{"formula": "zincblende BN", "case": "(Hᵢ–O_{N}) defect complex, charge 0, C3v symmetry, atom: the defect's O, with 3 B as neighbours", "xc": "r²SCAN", "largest principal self-force constant with all other atoms frozen [eV/Å²]": 28.3, "middle eigenvalue of the on-site force-constant matrix with all other atoms held fixed [eV/Å²]": 27.6, "on-site force constant along the softest direction (all other atoms fixed) [eV/Å²]": 21.0}